Calculated properties

When Rh2Cu3Al3 [P-6m2] is calculated with SevenNet-l3i5 (machine-learned potential) (remark: without LO-TO splitting), the top zone-centre optical mode is 367 1/cm.